Calculated properties

rev-vdW-DF2 run on CH2* + O* → CH* + OH* on Co(0001) (remark: not checked against measurements) finished: ΔE_rxn (species adsorbed separately) = -0.07 eV
rev-vdW-DF2 run on CHCHC* → CCHC* + H* on Rh(111) already carrying 4.0 × 10¹⁴ C adatoms/cm², in-plane cell area 1.01 nm² (remark: not checked against measurements; the layer rearranges into a higher form than its reference, and a lower one may exist) finished: ΔE_rxn (species adsorbed separately) = 0.29 eV
rev-vdW-DF2 run on the reaction Al(dmap)Cl* → AlCl* + dmap* on Al-terminated θ-CuAl2(001), dmap: 1-dimethylamino-2-propoxide (remark: this method puts whole depositions too far uphill) finished: ΔE_rxn (species adsorbed separately) = 0.41 eV
RPBE//rev-vdW-DF2 run on the reaction CH3CH* + O* → CH2CH* + OH* on Ru(10-15) (remark: not checked against measurements) finished: ΔE_rxn (species adsorbed separately) = 0.39 eV
rev-vdW-DF2//r²SCAN+rVV10 run on Mo native oxide, modeled as a-MoO3 with 4.1 OH/nm², reaction O-H* + MoO2Cl2 → O-MoOCl2(OH)*, A = 1.46 nm² per cell (remark: not checked against measurements; one patch of a glass that a learned potential made) finished: ΔE_rxn (separated reactants → adsorbed products, surface annealed) = -0.13 eV
optB88-vdW//rev-vdW-DF2 run on reaction Ru(Me-amd)(CO)* → Ru(CO)* + Me-amd* on Ru/Si-terminated CsCl-type RuSi(110), Me-amd: N,N'-dimethylacetamidinate (remark: this method puts whole depositions too far uphill) finished: ΔE_rxn (species adsorbed separately) = 0.67 eV
HSE06-D3(BJ)//r²SCAN+rVV10 run on amorphous HfO2 with 6.7 OH per nm², reaction O-H* + HfCl4 → O-HfCl3* + HCl at a full inhibitor layer of CF3COOH (bound by CF3COOH + OH* → C2O2F3* + H2O; 4.2 per nm²), less one molecule per cell,, 1.19 nm² cell (remark: not checked against measurements; one patch of a glass that a learned potential made) finished: reaction energy between isolated reactants and isolated products = 0.43 eV
optB88-vdW//r²SCAN+rVV10 run on bare Cu(111) slab, reaction Mo(NtBu)2(NMe2)2 → Mo(NtBu)(NMe2)2* + NtBu* (Mo(NtBu)2(NMe2)2 = bis(tert-butylimido)bis(dimethylamido)molybdenum), A = 1.48 nm² per cell (remark: not checked against measurements) finished: ΔE_rxn (separated reactants → adsorbed products) = -1.56 eV
r²SCAN+rVV10 run on amorphous SiO2 with 4.1 OH per nm², reaction O-H* + WF6 → O-WF5* + HF, 1.45 nm² cell (remark: not checked against measurements; one patch of a glass that a learned potential made; the slab has a lower form) finished: ΔE_rxn (separated reactants → adsorbed products) = -0.10 eV, reaction energy between isolated reactants and isolated products = 0.13 eV, byproduct desorption energy, E_des = 0.23 eV
r²SCAN+rVV10 run on amorphous Al2O3 with 7.2 OH per nm², reaction MoCl5 → MoCl4* + Cl* at a full inhibitor layer of methanethiol (bound by MeSH + OH* → CH3S* + H2O; 4.5 per nm²), 1.11 nm² cell (remark: not checked against measurements; in the adsorbed product the ligand only bridges to the surface; one patch of a glass that a learned potential made; the slab has a lower form) finished: ΔE_rxn (separated reactants → adsorbed products) = 0.31 eV
RPBE//rev-vdW-DF2 run on the reaction SiO* → O* + Si* on Si-terminated IrSi(011) (axes b < a < c) (remark: not checked against measurements) finished: ΔE_rxn (species adsorbed separately) = 1.26 eV
rev-vdW-DF2//r²SCAN+rVV10 run on NH2/NH-terminated amorphous Si3N4 (4.3 NH2/nm², 4.3 NH/nm²), reaction N-H* + Hf(NO3)4 → N-Hf(NO3)3* + HNO3 at a full inhibitor layer of acetylacetone (enol) (bound by Hacac + NH2* → C5H7O2* + NH3; 3.4 per nm²), less one molecule per cell,, A = 1.16 nm² per cell (remark: not checked against measurements; its edge-sharing tetrahedra may be unusually reactive; one patch of a glass that a learned potential made; the slab has a lower form) finished: reaction energy between isolated reactants and isolated products = 0.84 eV
RPBE//r²SCAN+rVV10 run on otherwise clean pseudomorphic Si0.5Ge0.5(001)-2×1 on Si (−2.0% in-plane strain), reaction SiH3* → SiH2* + H* (decomposition of an adsorbed fragment; the group's H moves to a surface Si atom that is three or more bonds from its site, and its Si atom bonds to a surface Ge atom that is two bonds from its site) at the two atoms of one dimer (Si-SiH3 and Si-H), A = 2.36 nm² per surface cell (remark: not checked against measurements; one random arrangement of the alloy; the reference surface relaxed to a lower form) finished: best-site reaction energy to the product, among the sites sampled = -0.16 eV
rev-vdW-DF2 run on reaction CpH* → (Cp)* + H* on Al-terminated γ-TiAl(110) (remark: not checked against measurements) finished: ΔE_rxn (species adsorbed separately) = -0.60 eV
RPBE//rev-vdW-DF2 run on reaction Al(C2H5)2* + ScCl3* → Al(C2H5)2Cl* + ScCl2* on the Al/Sc-terminated Al3Sc(111) surface (remark: this method puts whole depositions too far uphill) finished: ΔE_rxn (species adsorbed separately) = 0.77 eV
rev-vdW-DF2//r²SCAN+rVV10 run on clean NiAl (110) facet, reaction RuCp2 → C10H9Ru* + H* (by C-H scission; RuCp2 = bis(cyclopentadienyl)ruthenium), A = 0.92 nm² per cell (remark: not checked against measurements) finished: ΔE_rxn (separated reactants → adsorbed products, surface annealed) = -0.39 eV
r²SCAN+rVV10//rev-vdW-DF2 run on SiF2I(ads) → SiF2(ads) + I(ads) on CoSi(100) with mixed Co/Si termination (remark: not checked against measurements; the slab's lower magnetic state isn't used) finished: ΔE_rxn (species adsorbed separately) = 0.17 eV
RPBE//rev-vdW-DF2 run on the reaction CH3N(CH2)NH2* + O* → CH3N(CH)NH2* + OH* on W(110) (remark: not checked against measurements) finished: ΔE_rxn (species adsorbed separately) = 0.59 eV
r²SCAN+rVV10//rev-vdW-DF2 run on the reaction Mo(NH2)(CO)5* → Mo(CO)5* + NH2* on Mo/N-terminated β-Mo2N(001) (remark: this method puts whole depositions too far uphill) finished: ΔE_rxn (species adsorbed separately) = -1.31 eV
r²SCAN+rVV10//rev-vdW-DF2 run on reaction Ni(dmap)2* → Ni(CH3N(CH3)CHCH(CH3)O)(dmap)* + H* on Ni/Si-terminated NiSi(111), dmap: 1-dimethylamino-2-propoxide (remark: this method puts whole depositions too far uphill) finished: ΔE_rxn (species adsorbed separately) = -1.71 eV
rev-vdW-DF2 run on surface reaction cyclo[C(CCH)CHCH(O)CHCHCH](ads) → cyclo[C(CC)CHCH(O)CHCHCH](ads) + H(ads) on Mo(111) (remark: not checked against measurements) finished: ΔE_rxn (species adsorbed separately) = -0.55 eV
optB88-vdW//rev-vdW-DF2 run on Al(CH3CH(CH2)CH3)Cl2(ad) dissociation to AlCl2(ad) + CH3CH(CH2)CH3(ad) over Al3Ta(110) (Al termination) (remark: this method puts whole depositions too far uphill) finished: ΔE_rxn (species adsorbed separately) = 0.64 eV
rev-vdW-DF2//r²SCAN+rVV10 run on otherwise hydrogen-terminated Si(110) surface, reaction AsH2C(CH3)3(g) → AsHC(CH3)3* + H* (dissociative adsorption) at two top atoms that surface each other across a trough (bare Si and bare Si), A = 1.25 nm² per surface cell (remark: not checked against measurements) finished: E_rxn (product vs. separated reactants) = -2.63 eV
rev-vdW-DF2 run on the reaction SiI2N(CH3)2* → SiIN(CH3)2* + I* on Si-terminated NbSi2(10-12) (remark: not checked against measurements) finished: ΔE_rxn (species adsorbed separately) = -0.77 eV
RPBE//rev-vdW-DF2 run on reaction Ir(EtCp)* + O* → Ir(cyclo[C(CHCH3)CHCHCHCH])* + OH* on Ir(211) (remark: this method puts whole depositions too far uphill) finished: ΔE_rxn (species adsorbed separately) = -0.44 eV
rev-vdW-DF2//r²SCAN+rVV10 run on amorphous Ta2O5 surface with an OH density of 4.7 nm⁻², reaction HfCp2Cl2 → HfC10H10Cl* + Cl* (HfCp2Cl2 = dichlorobis(cyclopentadienyl)hafnium), A = 1.27 nm² per cell (remark: not checked against measurements; one patch of a glass that a learned potential made; other bonds change too; the slab has a lower form) finished: ΔE_rxn (separated reactants → adsorbed products) = -1.39 eV
r²SCAN+rVV10//rev-vdW-DF2 run on the reaction SiBr3I* → SiBr2I* + Br* on Si-terminated Mo3Si(110) (remark: not checked against measurements) finished: ΔE_rxn (species adsorbed separately) = -1.55 eV
rev-vdW-DF2 run on the reaction CoH(tmeda)Cl* → Co(tmeda)Cl* + H* on Al/Co-terminated CoAl(110), tmeda: tetramethylethylenediamine (remark: this method puts whole depositions too far uphill; the program warned about an electronic state) finished: ΔE_rxn (species adsorbed separately) = 0.00 eV
rev-vdW-DF2 run on the reaction C2* → 2 C* on Si-terminated TaSi2(10-12) (remark: not checked against measurements; the surface itself rearranges) finished: ΔE_rxn (species adsorbed separately) = 0.46 eV
rev-vdW-DF2//r²SCAN+rVV10 run on otherwise clean In0.5Ga0.5P(110), reaction H* + H* → H2(g) (recombinative desorption) at two bonded surface atoms (Ga-H and P-H), 1.36 nm² cell (remark: not checked against measurements; one random arrangement of the alloy) finished: reaction energy to the separated products = 0.26 eV, reaction energy with products still adsorbed = 0.19 eV, E_des (product) = 0.07 eV
RPBE//rev-vdW-DF2 run on CH3NH(ads) → CH3N(ads) + H(ads) on TiN(100) with mixed N/Ti termination (remark: not checked against measurements) finished: ΔE_rxn (species adsorbed separately) = 0.81 eV
RPBE//rev-vdW-DF2 run on the reaction IrCl* → Ir* + Cl* on Al/Ir-terminated IrAl(110) (remark: this method puts whole depositions too far uphill) finished: ΔE_rxn (species adsorbed separately) = 0.74 eV